tetragonal MnFeNi2 in No. 119 by MACE-MPA-0 (machine-learned potential) => lowest optical phonon frequency at Γ (imaginary shown as negative) 165.4 1/cm
hexagonal CrMo3C2N2 in No. 187 by SevenNet-l3i5 (machine-learned potential) => lowest optical phonon frequency at Γ (imaginary shown as negative) 77.39 1/cm
orthorhombic In3PSb2 in No. 44 by DFT-PBEsol => lowest optical phonon frequency at Γ (imaginary shown as negative) 34.44 1/cm
monoclinic ordered Sc0.5In0.5N in No. 12 by DFT (LDA) => lowest optical phonon frequency at Γ (imaginary shown as negative) 127.3 1/cm, direction-averaged optical dielectric constant 9.435, mean long-wavelength refractive index 3.072
orthorhombic RuGeO4 in No. 65 by SevenNet-l3i5 (machine-learned potential) => lowest optical phonon frequency at Γ (imaginary shown as negative) 105.9 1/cm
SnPtS4 in C2/m by vdW-DF => lowest optical phonon frequency at Γ (imaginary shown as negative) 94.96 1/cm
orthorhombic ordered GaP0.8Sb0.2 in No. 44 by MACE-MPA-0 (machine-learned potential) => lowest optical phonon frequency at Γ (imaginary shown as negative) 62.57 1/cm
rhombohedral BiSbSeTe2 in No. 160 by PBE+D3(BJ) => lowest optical phonon frequency at Γ (imaginary shown as negative) 47.08 1/cm